Computed values

At the ωB97X-D3(BJ) level, the gas-phase ligand-exchange reaction WH$_{3}$(O)F + BH$_{3}$ → WH$_{4}$(O) + BH$_{2}$F shows a W–F interatomic distance for the bond that reacts in the first reactant of 1.87 Å, a Mayer bond index for the W-F bond that reacts in the first reactant of 0.95, a W Hirshfeld charge (first reactant) of 0.67 e, a B–H interatomic distance for the bond undergoing reaction in the second reactant of 1.20 Å, a B–H Mayer bond order in the second reactant (reacting bond) of 0.98 and a Hirshfeld charge of the boron atom in the second reactant of 0.18 e.

According to ωB97X-D3(BJ), the gas-phase ligand exchange WOF$_{4}$ + (CH$_{3}$)$_{3}$CNH$_{2}$ → WO((CH$_{3}$)$_{3}$CNH)F$_{3}$ + HF has a W–F interatomic distance for the bond that reacts in the first reactant of 1.85 Å, a Mayer bond index for the W-F bond that reacts in the first reactant of 1.02, a W Hirshfeld charge (first reactant) of 1.01 e, a H–N interatomic distance for the bond undergoing reaction in the second reactant of 1.02 Å and a H–N Mayer bond order in the second reactant (reacting bond) of 0.99.